* CaBaLi$_{2}$Sb$_{2}$ in P$\bar{3}$m1: MACE-MPA-0 (machine-learned potential) volume 27.9 Å³/atom
* orthorhombic platinum silicide: DFT-HSE06 density of states within about 0.2 eV of the Fermi level 0.178 states/eV per atom
* MgCd2S3 in P3m1, -1% biaxial strain in the (0001) plane: MACE-MPA-0 (machine-learned potential) energy relative to the unstrained cell 1.413 meV/atom, mean in-plane stress, positive in tension -0.904 GPa
* GaMoW in I4mm: rSCAN energy of formation 0.01 eV/atom
* Ba2PtO4 in Pbam: DFT-HSE06 calculated smallest direct gap 2.397 eV
* Cu7Ge in Fm-3m: DFT-r2SCAN volume 11.9 Å³/atom
* PuCl$_{3}$ (plutonium trichloride) in P6$_{3}$/m, (0001)-plane biaxial strain: +3%: DFT-PBEsol net moment 1.25 μB/atom
* LaSbS$_{2}$F$_{2}$ in Pmn2$_{1}$: r²SCAN+rVV10 energy of formation -2.40 eV/atom